Within HSE06, the point defect v_S (q = 0) (site 2 of 2) in AgS2 [P2/c] (24-atom supercell) is found to have a computed largest spacing between adjacent energy levels near the Fermi level of 1.421 eV and a computed electronic gap between occupied and empty levels of 0.133 eV.

Within HSE06, Sn substituting for Co in Ca3ScCoO6 [R-3c] (1 in 4) (remark: doubtful) is found to have a computed largest spacing between adjacent energy levels near the Fermi level of 1.313 eV.